DFT results

formula	space group	method	K_0 [GPa]
Sc2In2GaN5	R-3m	PET-OMAD-S (machine-learned potential)	191